First-principles data

amorphous-phase InGaZnO4, Ga atom (bonded to 5 O; 3.90 Å from the defect) at an O vacancy (charge 0; the missing O was bonded to 2 Ga and 1 Zn; nearest metals Ga at 1.4 Å, Ga at 1.5 Å, Zn at 2.8 Å, In at 2.9 Å and In at 3.4 Å) by HSE06 on r²SCAN geometries (remark: such values missed their lab check; a learned potential made the glass; includes a lasting rearrangement of the glass) → quadrupole coupling C_Q of ⁷¹Ga -16.6 MHz